compound	space group	case	theory	remark	highest optical phonon frequency at Γ [1/cm]
AuBiS2	R-3m	-	PBEsol	without LO-TO splitting	395
stannite HgCu₂SiTe₄	I4̄2m, no. 121	-	PET-OMAD-S (machine-learned potential)	without LO-TO splitting	344
Ba3MgO	Pm-3m	-	BLYP	without LO-TO splitting	138
Ta₂Se₃	P2₁/m, no. 11	-1% (010) biaxial strain	PBEsol	without LO-TO splitting	286